Relaxed structures from a DFT study of these cases:
- N on O's site with added F near the interface of amorphous HfO2 on amorphous In2O3
- N on O's site near the interface of amorphous HfO2 on amorphous In2O3

They can include metastable forms and reference structures, such as a clean host or a free molecule. Learned potentials proposed many of the starting structures, and made any amorphous part.

A periodic cell (FHf40In52NO157), relaxed in r2SCAN:
251
Lattice="11 0 0 0 11 0 0 0 26.2338" pbc="T T T"
O 10.89 9.495 0.01
Hf 7.718 8.156 0.216
O 5.863 9.485 0.229
Hf 5.543 5.518 0.342
O 9.529 7.16 0.269
O 0.014 4.585 0.387
In 9.85 0.242 0.647
O 1.065 0.839 0.569
In 1.803 5.732 0.619
O 3.878 6.509 0.557
O 7.739 0.875 0.749
O 2.725 3.703 0.994
O 2.819 9.681 1.12
In 5.733 0.355 1.388
In 0.764 2.929 1.416
In 4.37 8.333 1.505
O 3.779 1.287 1.588
O 6.476 7.231 1.668
O 8.652 9.337 1.675
O 9.893 2.013 1.886
In 10.691 8.331 1.92
In 7.912 2.886 2.058
O 5.567 4.618 2.105
O 1.488 7.279 2.108
In 2.117 0.156 2.451
O 6.091 2.013 2.656
In 4.176 3.074 2.707
O 0.991 4.777 2.889
O 8.24 4.77 2.972
O 0.171 10.204 3.041
O 5.565 10.092 3.143
O 1.361 1.966 3.279
In 7.444 9.142 3.327
In 6.475 5.927 3.482
O 4.236 7.469 3.453
In 10.122 5.351 3.635
In 2.33 6.444 3.814
O 10.003 7.477 3.78
In 10.264 1.459 3.906
O 8.22 2.024 4.113
O 3.484 4.498 4.181
O 7.133 7.563 4.535
O 2.633 10.545 4.483
In 6.3 0.937 4.601
O 4.323 1.977 4.649
In 1.553 3.614 4.658
O 10.41 3.438 4.753
In 4.184 9.02 4.899
O 7.843 10.437 4.893
In 0.738 9.586 5.016
O 2.188 8.052 5.31
O 6.389 4.974 5.433
In 8.251 3.56 5.566
O 1.24 5.592 5.564
O 10.662 0.471 5.667
O 9.181 5.479 5.673
In 8.908 7.507 5.714
In 4.775 3.67 5.84
In 3.171 0.847 6.12
O 5.037 10.627 6.136
O 6.635 2.34 6.271
O 1.81 2.545 6.417
O 10.305 8.917 6.463
In 8.923 10.583 6.632
O 4.561 7.87 6.689
In 10.723 4.943 7.014
In 2.587 6.73 7.018
O 4.123 5.149 7.222
In 5.957 6.299 7.197
O 7.499 7.887 7.236
O 9.599 3.101 7.389
In 0.283 1.586 7.497
O 4.154 2.278 7.511
O 1.826 10.886 7.559
In 5.706 9.291 7.931
In 5.953 1.364 8.011
O 7.35 10.767 8.031
O 1.527 5.04 8.132
O 10.049 6.535 8.231
O 10.066 0.103 8.364
In 2.931 3.617 8.545
In 0.291 9.255 8.535
O 7.244 5.185 8.61
O 1.685 7.721 8.621
O 4.655 10.86 9.048
In 8.223 7.15 9.116
O 5.822 7.586 9.18
O 1.43 2.195 9.309
In 8.632 3.469 9.293
In 2.605 0.376 9.52
O 6.717 2.478 9.557
In 0.632 6.096 9.69
O 9.516 8.842 9.708
O 10.364 4.405 9.896
In 8.604 10.815 9.982
O 3.994 4.349 10.131
In 6.006 4.45 10.215
O 1.24 10.046 10.359
O 9.364 1.799 10.614
O 6.804 9.888 10.68
In 0.304 2.966 11.03
In 5.382 0.341 11.116
O 3.585 1.36 11.116
O 7.874 7.21 11.228
In 5.69 7.937 11.242
O 7.813 4.249 11.307
O 0.377 7.18 11.424
O 1.593 4.77 11.496
O 3.486 7.466 11.638
O 5.68 5.837 11.821
In 9.58 8.255 11.829
In 1.887 8.674 11.755
In 3.583 5.378 11.987
O 9.075 10.329 12.097
In 8.262 2.539 12.354
O 6.722 1.15 12.48
O 4.569 9.93 12.565
O 0.946 1.768 12.698
In 7.652 5.743 12.833
O 10.178 3.733 12.854
In 0.187 5.548 12.95
In 3.068 2.116 12.953
F 2.101 10.448 12.974
O 4.381 3.673 13.137
In 10.7 0.045 13.157
N 5.573 8.999 13.16
O 0.07 8.97 13.292
In 7.304 10.297 13.335
O 9.441 6.765 13.454
O 9.266 1.591 13.972
O 7.23 3.762 14.157
O 3.959 6.037 14.233
O 1.534 4.059 14.269
Hf 0.118 2.707 14.564
O 6.521 6.407 14.562
O 3.622 1.22 14.727
O 0.786 6.514 14.726
Hf 5.311 4.399 14.788
O 8.696 9.236 14.815
Hf 4.829 7.944 14.882
O 0.461 0.604 15.081
Hf 10.479 8.086 15.087
In 2.295 10.62 15.068
O 6.971 0.436 15.194
Hf 7.983 2.315 15.549
Hf 2.39 5.542 15.533
O 9.7 3.689 15.636
O 1.302 8.866 15.616
O 4.077 9.777 15.723
O 3.603 3.922 15.963
Hf 5.029 0.697 16.148
O 6.258 8.476 16.082
O 5.937 2.672 16.191
O 9.309 6.53 16.282
O 3.366 7.244 16.359
Hf 7.299 6.873 16.515
O 9.16 0.955 16.587
O 0.918 2.457 16.593
Hf 8.155 10.181 16.556
O 5.805 5.4 16.683
O 10.183 9.571 16.971
Hf 9.455 4.738 17.312
Hf 0.097 0.764 17.379
O 1.728 5.08 17.392
Hf 2.208 8.488 17.392
O 8.067 3.264 17.458
O 6.274 10.754 17.507
O 3.769 1.18 17.629
Hf 2.595 3.132 17.636
O 1.708 10.492 17.652
O 7.993 8.402 17.803
Hf 6.278 4.026 17.99
O 0.63 7.488 18.111
O 7.716 5.64 18.269
O 4.434 3.488 18.535
O 10.639 4.441 18.823
Hf 9.938 8.645 18.834
O 8.496 10.439 18.825
O 1.538 1.647 18.942
O 10.125 1.559 19.043
Hf 6.602 9.68 19.131
O 3.151 9.051 19.151
Hf 2.987 0.161 19.336
O 5.884 7.829 19.332
Hf 1.237 5.818 19.398
O 2.167 3.887 19.629
O 3.163 6.306 19.57
O 9.085 7.215 19.94
O 4.98 10.639 19.958
Hf 0.287 2.91 20.138
O 6.171 4.479 20.082
Hf 7.176 6.411 20.248
O 10.555 9.925 20.233
Hf 8.968 0.622 20.44
Hf 4.14 3.659 20.518
Hf 4.061 7.71 20.493
O 7.228 1.798 20.597
O 0.542 7.429 20.639
O 3.742 1.692 20.735
O 7.228 10.233 21.057
O 0.334 4.91 21.189
O 1.979 10.75 21.197
O 9.62 2.487 21.345
O 8.472 5.128 21.296
O 5.499 6.693 21.508
Hf 5.66 0.761 21.556
Hf 0.893 9.104 21.733
Hf 7.478 3.489 21.837
Hf 9.935 6.531 21.85
O 1.135 2.462 21.989
O 3.234 4.706 21.969
O 7.825 7.582 22.014
O 2.82 8.068 22.035
O 5.403 2.845 22.157
O 9.355 0.118 22.377
O 10.042 8.527 22.635
O 4.277 10.938 22.74
Hf 2.493 1.052 22.829
Hf 8.073 9.556 22.887
Hf 1.353 4.439 23.026
O 6.484 4.795 23.179
O 0.68 6.458 23.206
Hf 10.254 1.779 23.298
Hf 6.508 6.81 23.403
O 6.806 0.321 23.503
O 8.232 2.768 23.513
Hf 4.465 4.396 23.616
O 6.18 8.838 23.63
O 0.834 0.587 23.815
O 3.019 2.818 23.815
O 1.184 9.033 23.819
O 9.237 6.282 23.903
O 10.778 3.652 23.996
O 4.59 6.436 23.982
Hf 2.648 7.308 24.011
O 2.534 5.228 24.495
Hf 5.048 10.301 24.549
Hf 10.494 7.877 24.695
O 8.597 9.01 24.8
O 3.152 0.43 24.88
O 3.546 8.918 24.898
O 9.383 1.108 25.024
Hf 7.458 1.77 25.115
In 9.417 4.748 25.332
O 6.902 6.552 25.441
O 4.994 3.904 25.516
O 5.504 1.142 25.577
O 1.302 7.375 25.609
Hf 1.81 10.076 25.577
In 3.555 2.254 25.882
O 7.868 3.579 26.178

A periodic cell (FHf40In52NO157), relaxed in r2SCAN:
251
Lattice="11 0 0 0 11 0 0 0 26.2338" pbc="T T T"
O 10.894 9.491 0.029
O 9.546 7.123 0.234
Hf 7.745 8.137 0.225
O 5.862 9.454 0.266
O 0.061 4.583 0.408
Hf 5.66 5.448 0.356
In 1.862 5.718 0.543
O 3.965 6.425 0.517
In 9.875 0.26 0.61
O 1.097 0.825 0.589
O 7.765 0.876 0.739
O 2.766 3.69 1.007
O 2.821 9.665 1.121
In 5.77 0.332 1.407
In 4.343 8.274 1.402
In 0.809 2.951 1.482
O 3.817 1.265 1.603
O 6.593 7.135 1.653
O 8.7 9.313 1.687
O 9.948 1.997 1.878
In 10.749 8.321 1.939
In 7.973 2.869 2.085
O 5.63 4.582 2.135
O 1.538 7.235 2.07
In 2.155 0.148 2.46
O 6.137 2.009 2.642
In 4.21 3.056 2.724
O 1.057 4.751 2.94
O 8.323 4.704 3.111
O 0.236 10.177 3.115
O 5.694 10.133 3.229
O 1.431 1.954 3.327
O 4.299 7.473 3.365
In 7.553 9.124 3.375
In 6.563 5.903 3.477
In 10.221 5.323 3.747
In 2.393 6.411 3.784
O 10.01 7.425 3.761
In 10.335 1.37 3.891
O 8.293 1.926 4.084
O 3.533 4.486 4.208
O 2.749 10.547 4.475
In 6.394 0.917 4.564
O 4.403 1.973 4.647
O 7.192 7.534 4.562
O 10.443 3.362 4.706
In 1.572 3.623 4.75
In 4.285 9.024 4.818
O 7.919 10.376 4.985
In 0.875 9.607 5.115
O 2.292 8.035 5.238
O 6.499 4.955 5.424
In 8.404 3.514 5.547
O 1.276 5.586 5.616
O 10.736 0.447 5.698
In 8.992 7.46 5.712
In 4.868 3.677 5.821
O 9.345 5.439 5.881
In 3.253 0.866 6.102
O 6.748 2.335 6.223
O 5.166 10.66 6.158
O 1.869 2.58 6.515
O 10.381 8.863 6.462
O 4.686 7.859 6.574
In 9.022 10.529 6.688
In 2.681 6.682 6.931
In 6.067 6.284 7.116
O 4.24 5.148 7.232
O 7.608 7.832 7.263
O 9.608 2.984 7.39
In 10.725 4.984 7.45
In 0.346 1.511 7.527
O 4.266 2.288 7.451
O 1.948 10.889 7.472
In 6.02 1.267 7.837
In 5.754 9.25 7.84
O 1.685 5.079 8.232
O 7.44 10.702 8.154
O 10.182 10.979 8.414
In 2.939 3.487 8.496
O 10.245 6.776 8.472
O 1.886 7.792 8.478
O 7.289 5.133 8.602
In 0.175 8.937 8.614
O 4.741 10.822 8.987
O 5.876 7.591 9.134
In 8.257 7.106 9.192
O 1.483 2.064 9.346
In 8.614 3.392 9.278
In 2.609 0.147 9.49
O 6.626 2.321 9.56
O 10.427 4.347 9.631
O 9.397 8.861 9.817
In 1.28 6.239 9.907
In 8.673 10.825 10.01
In 5.97 4.44 10.14
O 3.995 4.042 10.182
O 1.299 9.815 10.389
O 9.328 1.807 10.614
In 5.58 0.716 10.816
In 0.297 2.969 10.961
O 3.077 7.01 11.035
In 5.523 7.894 11.142
O 6.597 9.89 11.112
O 3.594 1.031 11.152
O 7.779 4.268 11.236
O 7.755 7.269 11.287
O 1.536 4.672 11.502
O 0.351 7.179 11.506
O 5.592 5.8 11.753
In 9.55 8.254 11.895
In 2.06 8.612 11.949
In 3.555 5.185 12.01
O 9.031 10.367 12.091
In 8.257 2.623 12.381
O 6.652 1.308 12.469
O 0.905 1.752 12.687
O 10.136 3.726 12.782
In 7.544 5.765 12.824
N 4.345 8.559 12.837
In 3.053 1.894 12.909
In 0.117 5.554 12.954
F 2.203 10.484 13.062
In 10.635 0.054 13.183
O 4.307 3.513 13.159
In 7.159 10.391 13.226
O 0.057 9.009 13.323
O 9.356 6.744 13.458
O 5.114 9.581 13.627
O 9.206 1.613 13.978
O 7.164 3.8 14.158
O 3.838 5.934 14.161
O 1.415 4.1 14.265
O 6.362 6.458 14.512
Hf 0.055 2.716 14.555
O 3.608 1.135 14.742
O 0.699 6.538 14.743
O 8.611 9.284 14.68
Hf 5.205 4.337 14.795
Hf 4.7 7.897 14.833
O 6.869 0.439 15.146
O 0.387 0.628 15.1
Hf 10.415 8.121 15.107
In 2.204 10.641 15.174
Hf 2.292 5.531 15.522
Hf 7.911 2.305 15.56
O 9.633 3.698 15.622
O 1.259 8.856 15.631
O 3.511 3.896 15.958
O 6.247 8.559 15.963
O 3.845 9.746 16.126
Hf 4.955 0.637 16.202
O 5.869 2.661 16.203
O 9.197 6.551 16.255
O 3.347 7.185 16.311
Hf 7.195 6.914 16.482
Hf 8.057 10.129 16.471
O 9.068 0.929 16.576
O 0.851 2.479 16.597
O 5.748 5.394 16.642
O 10.06 9.475 16.861
Hf 9.382 4.768 17.294
Hf 0.008 0.82 17.393
O 1.667 5.089 17.39
Hf 2.284 8.546 17.359
O 8.012 3.277 17.452
O 6.27 10.794 17.521
O 3.687 1.217 17.65
Hf 2.534 3.148 17.659
O 1.551 10.503 17.717
O 7.897 8.415 17.786
Hf 6.224 4.042 17.979
O 0.643 7.54 18.095
O 7.642 5.664 18.247
O 4.377 3.528 18.531
O 10.575 4.493 18.813
Hf 9.923 8.664 18.796
O 8.505 10.429 18.819
O 10.05 1.627 19.038
O 1.471 1.693 18.961
Hf 6.595 9.704 19.134
O 3.105 9.095 19.177
O 5.839 7.864 19.313
Hf 2.922 0.195 19.353
Hf 1.195 5.868 19.367
O 3.131 6.341 19.541
O 2.12 3.929 19.638
O 9.057 7.248 19.905
O 4.952 10.676 19.944
Hf 0.231 2.969 20.144
O 6.133 4.495 20.072
Hf 7.148 6.434 20.221
O 10.544 9.945 20.21
Hf 8.941 0.635 20.436
Hf 4.102 3.692 20.517
Hf 4.033 7.735 20.474
O 7.204 1.817 20.595
O 0.509 7.451 20.633
O 3.705 1.722 20.735
O 7.208 10.261 21.06
O 0.29 4.942 21.192
O 1.942 10.794 21.213
O 8.437 5.158 21.273
O 9.581 2.521 21.353
Hf 5.626 0.789 21.538
O 5.483 6.72 21.478
Hf 0.866 9.13 21.714
Hf 7.453 3.514 21.831
Hf 9.907 6.559 21.837
O 1.101 2.499 21.996
O 3.204 4.734 21.974
O 7.812 7.61 22.003
O 2.798 8.108 22.015
O 5.374 2.87 22.147
O 9.347 0.144 22.371
O 10.031 8.553 22.627
O 4.264 10.964 22.746
Hf 2.464 1.082 22.843
Hf 8.066 9.583 22.895
Hf 1.326 4.47 23.024
O 6.458 4.821 23.165
O 0.685 6.496 23.196
Hf 10.233 1.824 23.294
Hf 6.474 6.838 23.375
O 6.8 0.344 23.519
O 8.199 2.796 23.516
Hf 4.447 4.414 23.617
O 6.175 8.865 23.63
O 0.811 0.638 23.837
O 3.008 2.837 23.826
O 1.179 9.076 23.807
O 9.256 6.298 23.887
O 4.554 6.464 23.915
O 10.754 3.695 24.005
Hf 2.641 7.339 23.977
O 2.516 5.25 24.509
Hf 5.048 10.325 24.542
Hf 10.501 7.894 24.675
O 8.609 9.026 24.803
O 3.148 0.436 24.883
O 3.556 8.922 24.905
O 9.369 1.154 25.02
Hf 7.445 1.806 25.124
In 9.443 4.814 25.383
O 6.899 6.575 25.401
O 5.027 3.883 25.496
O 5.51 1.13 25.601
O 1.323 7.413 25.597
Hf 1.812 10.076 25.586
In 3.569 2.245 25.893
O 7.856 3.646 26.219

A periodic cell (FHf40In52NO157), relaxed in r2SCAN:
251
Lattice="11 0 0 0 11 0 0 0 26.2338" pbc="T T T"
O 10.88 9.501 0.008
Hf 7.715 8.149 0.214
Hf 5.56 5.506 0.325
O 9.524 7.165 0.269
O 5.836 9.483 0.254
O 10.988 4.583 0.394
O 3.876 6.476 0.528
In 9.836 0.243 0.64
O 1.058 0.847 0.567
In 1.798 5.71 0.576
O 7.73 0.877 0.746
O 2.713 3.693 0.992
O 2.788 9.688 1.114
In 5.723 0.358 1.388
In 0.753 2.925 1.413
In 4.318 8.31 1.428
O 3.773 1.286 1.592
O 6.478 7.208 1.64
O 8.653 9.345 1.673
O 9.891 2.002 1.895
In 10.709 8.332 1.899
In 7.916 2.884 2.041
O 5.566 4.622 2.099
O 1.497 7.256 2.078
In 2.11 0.162 2.449
O 6.089 2.031 2.638
In 4.177 3.083 2.695
O 0.99 4.76 2.888
O 8.246 4.756 2.986
O 0.182 10.196 3.052
O 5.601 10.175 3.218
O 1.354 1.963 3.287
In 7.464 9.19 3.335
O 4.236 7.513 3.403
In 6.489 5.943 3.451
In 10.133 5.348 3.613
In 2.342 6.451 3.788
O 10.031 7.474 3.757
In 10.267 1.451 3.92
O 8.225 2.023 4.099
O 3.484 4.52 4.167
O 7.148 7.581 4.498
O 2.649 10.566 4.498
In 6.312 0.96 4.572
O 4.326 2.003 4.649
In 1.561 3.615 4.653
O 10.415 3.435 4.78
In 4.201 9.053 4.86
O 7.861 10.448 4.938
In 0.754 9.587 5.023
O 2.21 8.055 5.283
O 6.395 5.002 5.412
In 8.265 3.582 5.538
O 1.251 5.599 5.552
O 10.677 0.469 5.686
O 9.194 5.494 5.654
In 8.935 7.523 5.662
In 4.77 3.714 5.821
In 3.169 0.872 6.134
O 6.658 2.376 6.239
O 5.058 10.683 6.17
O 1.804 2.552 6.423
O 10.335 8.905 6.473
O 4.583 7.911 6.647
In 8.949 10.555 6.669
In 10.732 4.934 6.983
In 2.592 6.735 6.993
O 4.145 5.199 7.218
In 5.987 6.336 7.154
O 7.547 7.892 7.184
O 9.593 3.113 7.425
In 0.291 1.595 7.517
O 4.174 2.334 7.478
O 1.85 10.901 7.609
In 5.965 1.368 7.908
In 5.679 9.33 7.888
O 1.532 5.015 8.116
O 7.364 10.759 8.095
O 10.035 6.451 8.272
O 10.079 0.119 8.39
In 2.938 3.613 8.56
O 7.254 5.149 8.595
O 1.649 7.701 8.571
In 0.347 9.3 8.563
O 4.673 10.942 9.041
In 8.237 7.173 9.083
O 5.921 7.653 9.122
O 1.442 2.18 9.334
In 8.668 3.499 9.344
In 2.631 0.378 9.604
O 6.599 2.388 9.625
In 0.65 6.062 9.678
O 9.535 8.865 9.686
O 10.413 4.37 10.004
In 8.588 10.809 10
O 4.018 4.307 10.139
In 6.014 4.494 10.192
O 1.311 10.007 10.421
O 9.3 1.808 10.632
In 5.527 0.832 10.905
O 6.631 10.014 10.897
In 0.334 2.874 11.085
O 3.576 1.433 11.192
O 7.889 7.305 11.179
O 3.535 7.417 11.201
In 5.633 8.017 11.18
O 7.809 4.271 11.313
O 0.402 7.134 11.418
O 1.65 4.715 11.545
O 5.713 5.914 11.748
In 9.64 8.266 11.811
In 1.927 8.566 11.787
In 3.632 5.436 11.957
O 9.014 10.298 12.06
In 8.264 2.592 12.434
O 6.698 1.209 12.531
F 3.96 10.102 12.463
O 0.955 1.577 12.738
In 7.628 5.878 12.757
O 10.226 3.663 12.877
In 0.191 5.503 12.928
In 3.027 2.296 13.035
O 4.469 3.739 13.121
In 7.171 10.258 13.213
O 5.888 8.59 13.252
O 0.148 9.015 13.277
In 10.491 10.986 13.32
O 9.473 6.774 13.407
N 3.167 9.228 13.414
O 9.262 1.564 14.013
O 7.22 3.535 14.186
O 1.619 3.917 14.225
O 3.956 6.113 14.165
O 3.672 1.106 14.628
Hf 0.126 2.655 14.599
O 6.665 6.075 14.603
O 0.777 6.432 14.719
O 8.738 9.289 14.681
Hf 5.399 4.339 14.817
Hf 4.613 8.067 14.782
In 2.27 10.521 14.844
O 6.902 0.356 15.148
O 0.486 0.557 15.142
Hf 10.456 8.044 15.107
Hf 2.428 5.519 15.516
Hf 7.948 2.219 15.61
O 9.699 3.64 15.649
O 1.263 8.83 15.644
O 3.607 3.889 15.942
O 6.209 8.443 15.917
O 3.901 9.769 16.061
Hf 4.951 0.648 16.196
O 5.916 2.619 16.261
O 9.249 6.529 16.265
O 3.365 7.184 16.354
Hf 7.19 6.833 16.481
Hf 8.102 10.078 16.48
O 9.146 0.842 16.59
O 0.91 2.457 16.605
O 5.726 5.368 16.735
O 10.086 9.379 16.881
Hf 9.423 4.739 17.29
Hf 0.096 0.78 17.4
O 1.738 5.071 17.368
Hf 2.282 8.543 17.363
O 8.06 3.239 17.472
O 6.276 10.743 17.489
O 3.683 1.183 17.634
Hf 2.586 3.139 17.649
O 7.885 8.376 17.776
O 1.55 10.441 17.83
Hf 6.265 3.991 18.016
O 0.684 7.504 18.117
O 7.685 5.619 18.261
O 4.417 3.454 18.557
O 10.626 4.462 18.798
Hf 9.937 8.627 18.804
O 8.511 10.388 18.815
O 10.091 1.575 19.038
O 1.51 1.678 18.958
Hf 6.596 9.68 19.119
O 3.173 9.05 19.184
Hf 2.941 0.161 19.365
Hf 1.229 5.839 19.365
O 5.858 7.84 19.359
O 2.146 3.902 19.634
O 3.168 6.275 19.582
O 9.081 7.2 19.909
O 4.976 10.704 19.918
Hf 0.256 2.935 20.135
O 6.152 4.472 20.093
Hf 7.164 6.409 20.222
O 10.532 9.905 20.235
Hf 8.959 0.602 20.426
Hf 4.109 3.672 20.527
Hf 4.046 7.688 20.504
O 7.22 1.797 20.589
O 0.531 7.421 20.643
O 3.692 1.703 20.773
O 7.208 10.239 21.053
O 0.307 4.914 21.187
O 1.95 10.752 21.209
O 9.599 2.487 21.345
O 8.45 5.133 21.294
Hf 5.639 0.772 21.535
O 5.495 6.666 21.51
Hf 0.869 9.098 21.724
Hf 7.465 3.487 21.83
Hf 9.922 6.53 21.835
O 1.109 2.467 21.992
O 3.212 4.719 21.984
O 7.816 7.593 21.994
O 2.806 8.065 22.045
O 5.389 2.848 22.152
O 9.345 0.116 22.371
O 10.029 8.524 22.634
O 4.271 10.93 22.731
Hf 2.486 1.061 22.821
Hf 8.061 9.556 22.88
Hf 1.334 4.444 23.022
O 6.476 4.783 23.196
O 0.663 6.459 23.209
Hf 10.245 1.781 23.288
Hf 6.506 6.802 23.382
O 6.799 0.317 23.511
O 8.223 2.768 23.512
Hf 4.456 4.397 23.618
O 6.172 8.832 23.636
O 0.828 0.594 23.824
O 3.008 2.821 23.816
O 1.17 9.036 23.816
O 9.22 6.282 23.894
O 10.765 3.652 24
O 4.582 6.433 23.98
Hf 2.64 7.31 24.009
O 2.513 5.23 24.507
Hf 5.041 10.304 24.538
Hf 10.482 7.873 24.683
O 8.589 9.011 24.797
O 3.15 0.431 24.869
O 3.536 8.916 24.912
O 9.373 1.112 25.021
Hf 7.447 1.764 25.103
In 9.402 4.742 25.316
O 6.904 6.554 25.424
O 4.984 3.891 25.515
O 5.494 1.135 25.578
O 1.287 7.377 25.605
Hf 1.789 10.091 25.555
In 3.545 2.249 25.877
O 7.848 3.587 26.176

A periodic cell (FHf40In52NO157), relaxed in r2SCAN:
251
Lattice="11 0 0 0 11 0 0 0 26.2338" pbc="T T T"
Hf 7.735 8.135 0.206
O 5.867 9.468 0.229
Hf 5.583 5.497 0.333
O 9.547 7.15 0.254
O 0.023 4.567 0.365
In 1.83 5.695 0.535
O 3.903 6.471 0.525
O 1.071 0.835 0.57
In 9.866 0.234 0.657
O 7.753 0.863 0.748
O 2.729 3.679 0.993
O 2.808 9.669 1.115
In 5.741 0.342 1.38
In 0.76 2.922 1.423
In 4.355 8.305 1.441
O 3.785 1.269 1.591
O 6.486 7.195 1.631
O 8.66 9.318 1.673
O 9.895 1.999 1.917
In 10.714 8.303 1.892
In 7.919 2.883 2.047
O 1.494 7.21 2.05
O 5.589 4.601 2.103
In 2.113 0.146 2.455
O 6.1 2.004 2.647
In 4.191 3.066 2.697
O 0.966 4.72 2.899
O 8.266 4.783 2.917
O 0.182 10.173 3.014
O 5.585 10.136 3.181
O 1.343 1.945 3.291
In 7.463 9.187 3.337
O 4.234 7.495 3.408
In 6.507 5.927 3.458
In 10.127 5.348 3.623
In 2.339 6.427 3.767
O 10.075 7.483 3.795
In 10.257 1.483 3.953
O 8.218 2.071 4.128
O 3.481 4.508 4.148
O 7.178 7.567 4.488
O 2.604 10.568 4.527
In 6.286 0.96 4.595
O 4.309 1.997 4.661
In 1.58 3.587 4.653
O 10.432 3.439 4.864
In 4.156 9.048 4.851
O 7.84 10.473 4.922
In 0.699 9.548 4.988
O 2.173 8.039 5.245
O 6.381 4.99 5.423
O 1.265 5.579 5.543
In 8.227 3.578 5.604
O 9.163 5.48 5.622
O 10.655 0.457 5.694
In 8.923 7.504 5.712
In 4.742 3.713 5.834
O 5.022 10.662 6.137
In 3.158 0.853 6.19
O 6.635 2.354 6.274
O 1.786 2.524 6.431
O 10.295 8.919 6.48
O 4.529 7.924 6.65
In 8.908 10.568 6.671
In 10.734 4.886 6.912
In 2.566 6.733 6.97
O 4.1 5.217 7.185
In 5.923 6.349 7.174
O 7.478 7.904 7.181
In 0.277 1.585 7.539
O 4.153 2.376 7.496
O 9.575 3.133 7.493
O 1.834 10.901 7.707
In 5.623 9.373 7.878
In 5.95 1.436 8.002
O 1.476 5.007 8.139
O 7.327 10.781 8.098
O 9.91 6.396 8.187
O 10.024 0.141 8.399
O 1.588 7.737 8.508
In 2.889 3.596 8.626
O 7.208 5.186 8.631
In 0.336 9.377 8.571
O 4.645 10.998 9.019
In 8.143 7.205 9.087
O 5.839 7.713 9.139
O 1.389 2.164 9.35
In 8.684 3.592 9.403
In 0.515 6.187 9.559
O 9.512 8.848 9.643
O 6.608 2.431 9.692
In 2.602 0.319 9.762
In 8.54 10.824 10.005
O 3.985 4.529 10.057
In 5.981 4.481 10.232
O 10.409 4.487 10.186
O 1.149 10.009 10.521
O 9.301 1.841 10.647
O 6.62 10.005 10.904
In 5.389 0.736 11
O 3.556 1.69 11.095
In 0.308 2.833 11.086
O 7.868 7.356 11.187
In 5.484 8.118 11.186
O 7.784 4.278 11.36
O 0.468 7.074 11.419
O 3.453 7.433 11.426
F 3.746 10.074 11.498
O 5.705 6.006 11.719
In 9.656 8.25 11.736
O 1.797 4.392 11.786
In 3.649 5.454 11.979
In 1.919 8.656 11.965
O 8.988 10.298 12.046
O 6.668 1.181 12.536
In 8.228 2.567 12.45
O 0.974 1.522 12.73
In 7.606 5.911 12.725
In 0.195 5.439 12.844
In 2.969 2.526 12.948
O 10.239 3.605 12.917
O 4.593 3.774 13.074
In 7.156 10.233 13.212
In 10.523 10.995 13.237
O 5.586 8.799 13.281
O 10.978 8.981 13.254
O 9.48 6.722 13.363
O 9.261 1.51 14.01
N 2.482 8.705 14.12
O 7.253 3.504 14.229
O 3.978 6.031 14.229
O 1.657 3.817 14.327
O 3.84 1.201 14.494
Hf 0.129 2.603 14.608
O 6.665 6.085 14.573
O 0.738 6.32 14.699
O 8.569 9.097 14.691
In 2.433 10.732 14.698
Hf 5.42 4.318 14.824
Hf 4.521 7.995 14.814
Hf 10.394 7.92 15.002
O 0.547 0.508 15.113
O 6.95 0.326 15.156
O 1.453 8.723 15.288
Hf 2.416 5.47 15.525
Hf 7.981 2.194 15.628
O 9.72 3.577 15.682
O 3.645 3.863 15.96
O 6.044 8.345 16.038
O 3.857 9.841 16.086
Hf 5.012 0.646 16.186
O 9.252 6.463 16.229
O 5.954 2.584 16.294
O 3.333 7.138 16.411
Hf 7.183 6.817 16.458
Hf 8.166 10.048 16.451
O 9.22 0.79 16.566
O 0.95 2.426 16.614
O 5.763 5.331 16.73
O 10.181 9.238 16.738
Hf 9.438 4.714 17.298
Hf 2.338 8.598 17.315
Hf 0.134 0.794 17.405
O 1.758 5.028 17.378
O 8.093 3.196 17.504
O 6.335 10.739 17.476
O 3.712 1.17 17.618
Hf 2.631 3.112 17.657
O 7.939 8.363 17.725
O 1.538 10.422 17.796
Hf 6.302 3.966 18.024
O 0.764 7.508 18.063
O 7.709 5.603 18.255
O 4.455 3.434 18.563
O 10.656 4.463 18.801
Hf 10.001 8.593 18.755
O 8.597 10.351 18.77
O 1.549 1.65 18.971
O 10.121 1.58 19.03
O 3.22 9.02 19.11
Hf 6.658 9.651 19.087
Hf 1.287 5.825 19.339
O 5.914 7.819 19.337
Hf 2.986 0.146 19.356
O 2.183 3.881 19.634
O 3.227 6.233 19.604
O 9.114 7.206 19.879
O 5.014 10.645 19.913
Hf 0.289 2.93 20.136
O 6.19 4.452 20.099
Hf 7.203 6.389 20.217
O 10.586 9.882 20.197
Hf 9.005 0.576 20.408
Hf 4.149 3.656 20.529
Hf 4.096 7.679 20.479
O 7.259 1.772 20.576
O 0.562 7.406 20.598
O 3.746 1.674 20.742
O 7.271 10.216 21.012
O 0.349 4.899 21.18
O 1.997 10.727 21.19
O 9.633 2.464 21.341
O 8.497 5.11 21.273
Hf 5.679 0.745 21.521
O 5.528 6.659 21.494
Hf 0.903 9.078 21.698
Hf 7.503 3.465 21.817
Hf 9.962 6.512 21.815
O 1.149 2.449 21.984
O 3.246 4.692 21.99
O 7.852 7.562 21.982
O 2.842 8.056 22.01
O 5.424 2.821 22.145
O 9.387 0.091 22.352
O 10.062 8.505 22.609
O 4.3 10.923 22.723
Hf 2.513 1.042 22.822
Hf 8.093 9.536 22.861
Hf 1.366 4.427 23.015
O 6.507 4.768 23.176
O 0.705 6.453 23.181
Hf 10.271 1.76 23.288
Hf 6.532 6.788 23.375
O 6.831 0.294 23.484
O 8.25 2.746 23.504
Hf 4.491 4.376 23.619
O 6.194 8.817 23.603
O 0.857 0.58 23.819
O 3.038 2.8 23.816
O 1.202 9.029 23.791
O 9.264 6.263 23.879
O 10.792 3.635 23.983
O 4.608 6.416 23.96
Hf 2.669 7.301 23.982
O 2.537 5.22 24.504
Hf 5.068 10.285 24.526
Hf 10.509 7.864 24.667
O 8.607 8.984 24.775
O 3.173 0.409 24.87
O 3.564 8.899 24.893
O 9.4 1.086 25.02
Hf 7.477 1.746 25.102
In 9.426 4.728 25.308
O 6.929 6.534 25.415
O 5.006 3.881 25.52
O 5.522 1.119 25.565
O 1.319 7.379 25.58
Hf 1.813 10.063 25.555
In 3.562 2.231 25.879
O 7.876 3.563 26.164
O 10.896 9.486 26.227
